First-principles data

At the r2SCAN+rVV10 + spin-orbit coupling level, Ga_Se point defect in suspended monolayer 2H-WSe2 (remark: such values missed their lab check) shows a charge-state transition level (+1/0) referenced to the VBM of 0.11 eV, a charge-state transition level (+1/0) under the CBM of 1.31 eV, an absolute (+1/0) transition level (vacuum level = 0) of -4.98 eV, a charge-state transition level (0/-1) referenced to the VBM of 0.70 eV, a charge-state transition level (0/-1) under the CBM of 0.72 eV and an absolute (0/-1) transition level (vacuum level = 0) of -4.39 eV. According to r²SCAN, interstitial Ir (Ir(i)) in monoclinic hafnium oxide (lowest-energy configuration for each charge state) (remark: not checked against measurements) has a charge-state transition level (+1/-1) referenced to the VBM of 3.40 eV, a pressure dependence of the (+1/-1) level above EV, d(ET − EV)/dP of -3 meV/GPa and a rate of change with pressure of EC − ET for the (+1/-1) level of 8 meV/GPa. According to DD-r2SCAN, Ni on the Zr site (NiZr) in monoclinic zirconia [P2_1/c] (lowest-energy configuration for each charge state) (remark: not checked against measurements) has a charge-state transition level (-1/-2) referenced to the VBM of 1.61 eV, a pressure dependence of the (-1/-2) level above EV, d(ET − EV)/dP of 24 meV/GPa and a rate of change with pressure of EC − ET for the (-1/-2) level of -22 meV/GPa. At the r2SCAN+rVV10 with HSE06 band edges level, Cu on Ge's site in Ge4Se3S [P-1] (an ordered alloy, on the 2i site with 1 S + 2 Se neighbours at a mean 2.53 Å) (remark: less sure for a partly filled d or f shell; may be too deep; only probably shallow; this method missed its lab check) shows a charge-state transition level (0/-1) referenced to the VBM of 0.06 eV and a charge-state transition level (0/-1) under the CBM of 1.40 eV. At the HSE level, one N atom replacing one O atom in a-InGaZnO4 (parent site O, CN = 3: Zn (1.96 Å), In (2.03 Å), In (2.08 Å)) (remark: a learned potential made the glass; not checked against measurements, and a related check on crystals missed; one site in one model) shows a charge-state transition level (+1/-1) referenced to the VBM of 1.59 eV. According to HSE, Zn on the Y site (ZnY) in Al3YN4 [Cm] (atomically ordered alloy) (remark: a charge may not be stable; the host's gap may be too narrow; not checked against measurements) has a charge-state transition level (+1/0) referenced to the VBM of 0.91 eV, a charge-state transition level (+1/0) under the CBM of 2.83 eV, a charge-state transition level (0/-1) referenced to the VBM of 1.15 eV and a charge-state transition level (0/-1) under the CBM of 2.59 eV. At the HISS level, a substitutional Re atom (ReSi) in c-silicon (N↑ − N↓ equivalent to 1 μB at q = 0 and 0 μB at q = -1) (remark: this method missed its lab check) shows a charge-state transition level (0/-1) referenced to the VBM of 0.76 eV and a charge-state transition level (0/-1) under the CBM of 0.66 eV. As measured, Si (Fd-3m) has a defect level below the conduction band of 0.07 eV (single crystal, for Re, acceptor, DLTS). At the DD-RSH-CAM level, Br on the Ge site (BrGe) in ordered Ge0.25Si0.75 [P-4m2] (atomically ordered alloy) (remark: this method missed its lab check) shows a charge-state transition level (+1/0) referenced to the VBM of 0.73 eV and a charge-state transition level (+1/0) under the CBM of 0.17 eV. At the r²SCAN level, Ti on Hf's site next to interstitial H in HfZrO4 [Pc] (an ordered alloy, in its lowest form at each charge) (remark: not checked against measurements) shows a charge-state transition level (0/-2) referenced to the VBM of 3.44 eV, a pressure dependence of the (0/-2) level above EV, d(ET − EV)/dP of 10 meV/GPa and a rate of change with pressure of EC − ET for the (0/-2) level of 3 meV/GPa. According to r2SCAN with HSE06 band edges, Ni on the Al site (NiAl) in ordered In0.125Al0.875N [Cm] (chemically ordered alloy, 2a site, 4 N neighbors, mean bond length 1.91 Å) (remark: less sure for a partly filled d or f shell; the host's gap may be too narrow; this method missed its lab check) has a charge-state transition level (+1/0) referenced to the VBM of 0.68 eV, a charge-state transition level (+1/0) under the CBM of 3.85 eV, a charge-state transition level (0/-1) referenced to the VBM of 2.33 eV and a charge-state transition level (0/-1) under the CBM of 2.21 eV. According to HSE, Ni on Se's site in free-standing monolayer 2H-MoSe2 (remark: such values missed their lab check) has a charge-state transition level (+1/0) referenced to the VBM of 0.35 eV, a charge-state transition level (+1/0) under the CBM of 1.62 eV, an absolute (+1/0) transition level (vacuum level = 0) of -5.37 eV, a charge-state transition level (0/-1) referenced to the VBM of 1.61 eV, a charge-state transition level (0/-1) under the CBM of 0.36 eV and an absolute (0/-1) transition level (vacuum level = 0) of -4.11 eV. At the HSE level, O on S's site beside O on S's site in the same plane in free-standing monolayer 2H-MoS2 (remark: depends on the cell's size; such values missed their lab check) shows a charge-state transition level (+1/0) referenced to the VBM of -0.21 eV, a charge-state transition level (+1/0) under the CBM of 2.44 eV and an absolute (+1/0) transition level (vacuum level = 0) of -6.59 eV.